DFT results

Formula, Case, Method, Remark, Result
Ga-O bond breaking by H3PO4(aq) in Ga2O3 modeled as a Ga(OH)2(H2O)-OGa(OH)2(H2O) cluster, "with 3 extra explicit water molecules and 1 M etchant, route where the new group first attaches to the metal", ωB97M-V/SMD//B3LYP-D4, "this method missed its lab check; the change with temperature is unreliable; the metal has fewer neighbors than in many solids, so may react far more easily than its film; the metal may hold too few waters; ωB97M-V's barriers on metals are below measured ones; forms with a further bridge, which can be much lower, were left out", activation free energy at 80 °C (largest rise from the reactants or any earlier minimum) 28.9 kJ/mol; log10 of the pseudo-first-order Eyring rate constant per bond in s⁻¹ at 80 °C and 1 mol/L etchant 8.6; activation free energy at 160 °C (largest rise from the reactants or any earlier minimum) 29.7 kJ/mol; log10 of the pseudo-first-order Eyring rate constant per bond in s⁻¹ at 160 °C and 1 mol/L etchant 9.4
Si-N bond breaking by H3PO4(aq) plus H3O⁺(aq) in SiCN modeled as a Si(CH3)2(NH2)-NHSiH3 cluster, "3 more waters included explicitly, 1 mol dm⁻³ etchant with its components already associated, proceeds associatively", ωB97M-V/SMD//B3LYP-D4, this method missed its lab check; the change with temperature is unreliable; the vibrations don't confirm a saddle; ωB97M-V's Si-N barriers are far below those from measured etch rates, activation free energy at 80 °C (largest rise from the reactants or any earlier minimum) 21.3 kJ/mol; decadic logarithm of the Eyring–Polanyi rate per bond in s⁻¹ at 80 °C with the pre-formed etchant complex at 1 mol dm⁻³ 9.7; activation free energy at 160 °C (largest rise from the reactants or any earlier minimum) 21.6 kJ/mol; decadic logarithm of the Eyring–Polanyi rate per bond in s⁻¹ at 160 °C with the pre-formed etchant complex at 1 mol dm⁻³ 10.3